O vacancy–F complex in the interface region of SiO2 on Si(001), model no. 3, 1.8 Å from interface 1 on the amorphous SiO2 side
functional: DFT-HSE06
remark: one site in one model; not checked against measurements
binding energy (positive if bound) relative to interstitial F 5.2 Å into the amorphous SiO2 (Fermi level at the VBM of Si): 2.57 eV
binding energy (positive if bound) relative to interstitial F 5.2 Å into the amorphous SiO2 (Fermi level at mid-gap of Si): 1.44 eV